Simulation summary

* spinel MgSc2S4, S_i center, at the allowed chemical potentials that minimize its formation energy: r2SCAN with HSE06 band edges defect formation energy E^f for a mid-gap Fermi level 1.34 eV
* Mg2Pt3O8 (C2/m), Cl on O's site, site 4i at 0.4 0 0.63, in equilibrium with the phases into which the crystal would decompose: r2SCAN with HSE06 band edges (remark: further charges may be stable) defect formation energy E^f for a mid-gap Fermi level 2.85 eV
* tetradymite-type Bi2Te2Se, Pb_Bi center, at the allowed chemical potentials that minimize its formation energy: r2SCAN+rVV10 with HSE06 band edges defect formation energy E^f for a mid-gap Fermi level 0.20 eV
* ordered Cu2Cd0.5Zn0.5SnS4 (P-42m), H_i center, at the allowed chemical potentials that minimize its formation energy: r2SCAN with HSE06 band edges (remark: further charges may be stable) defect formation energy E^f for a mid-gap Fermi level 1.41 eV
* zircon-type YAsO4 (I41/amd), interstitial H, in the growth that favours it most: r2SCAN with HSE06 band edges defect formation energy E^f for a mid-gap Fermi level 0.90 eV
* GeSb2Te4 (R3m), F_Te center, lattice site 3a (0 0 0.11), growth environment most favourable for its incorporation: r2SCAN+rVV10 with HSE06 band edges defect formation energy E^f for a mid-gap Fermi level 0.84 eV
* ordered AgAlSe1.5S0.5 (C2), Mg_Al center, at the allowed chemical potentials that minimize its formation energy: r2SCAN with HSE06 band edges defect formation energy E^f for a mid-gap Fermi level 0.25 eV
* CdGeN2 (I-42d), O_N center, chemical potentials set by the host's decomposition products: r2SCAN with HSE06 band edges defect formation energy E^f for a mid-gap Fermi level -0.62 eV
* Ag2BiSbSe4 (Imma), Sb_Bi center, at the allowed chemical potentials that minimize its formation energy: r2SCAN with HSE06 band edges defect formation energy E^f for a mid-gap Fermi level 0.10 eV
* clinopyroxene ZnSiO3 (C2/c), O vacancy, site 8f at 0.12 0.09 0.64, in the growth that favours it most: r2SCAN with HSE06 band edges (remark: further charges may be stable; From another starting structure this defect rearranged the whole cell, so a lower form exists, its energies are upper limits, and its levels may be wrong) defect formation energy E^f for a mid-gap Fermi level 1.19 eV
* AcBi3S6 (P21/m), Ac_Bi center, 2e site at (0.81, 0.25, 0.52), most favorable growth conditions for the defect: r2SCAN+rVV10 with HSE06 band edges (remark: further charges may be stable) defect formation energy E^f for a mid-gap Fermi level -0.07 eV
* Sr3Ga3SbSi2O14 (P321), N on O's site, site 6g at 0.09 0.22 0.77, in the growth that favours it most: r2SCAN with HSE06 band edges defect formation energy E^f for a mid-gap Fermi level 3.07 eV
* Rb2ZnH4 (Pnma), Zn_i center, chemical potentials set by the host's decomposition products: r2SCAN with HSE06 band edges defect formation energy E^f for a mid-gap Fermi level 2.72 eV
* BaMg3TiN4 (Cm), V_N center, lattice site 2a (0.62 0 0.37), growth environment most favourable for its incorporation: r2SCAN with HSE06 band edges (remark: further charges may be stable) defect formation energy E^f for a mid-gap Fermi level 0.79 eV
* Rb3Tl2I5 (C2/m), Tl_i center, at the allowed chemical potentials that minimize its formation energy: r2SCAN+rVV10 with HSE06 band edges defect formation energy E^f for a mid-gap Fermi level 0.98 eV
* rock-salt BaTe (Fm-3m), F on Te's site, in the growth that favours it most: r2SCAN+rVV10 with HSE06 band edges defect formation energy E^f for a mid-gap Fermi level 0.16 eV